Computed values

r²SCAN+rVV10 gives the reaction O-H* + Si(NMe2)4 → O-Si(NMe2)3* + HNMe2 (first ligand exchange) on α-cristobalite SiO2(101) with 4.9 single silanols per nm² (1.63 nm² cell) a saddle-point distance R(H···N) of the bond formed in the reaction of 1.04 angstrom, a saddle-point distance R(Si···O) of the bond formed in the reaction of 2.41 angstrom, a saddle-point distance R(O···H) of the bond broken in the reaction of 1.69 angstrom and a saddle-point distance R(Si···N) of the bond broken in the reaction of 1.90 angstrom.

r²SCAN+rVV10 predicts that the reaction O-H* + O-Zr(NEtMe)3* → (O)2Zr(NEtMe)2* + HNEtMe (later ligand exchange; following O-H* + Zr(NEtMe)4 → O-Zr(NEtMe)3* + HNEtMe; the grafted Zr is bonded to one O and two OH of the surface) on hydroxylated α-Al2O3(0001) slab carrying 15.3 bridging OH groups per square nanometre (1.37 nm² cell) has a saddle-point distance R(H···N) of the bond formed in the reaction of 1.49 angstrom, a saddle-point distance R(O···H) of the bond broken in the reaction of 1.10 angstrom and a saddle-point distance R(Zr···N) of the bond broken in the reaction of 2.30 angstrom.